## Ta(N(CH3)2)2/TaSi2(10-12) (Si-terminated)
rev-vdW-DF2 results
shortest Ta–Si bond length between adsorbate and surface: 2.57 Å
shortest Ta(adsorbate)–Ta(surface) bond length: 3.18 Å
shortest N–Si bond length between adsorbate and surface: 1.86 Å
maximum Ta-N bond length within the adsorbate: 2.33 Å
maximum C-N bond length within the adsorbate: 1.48 Å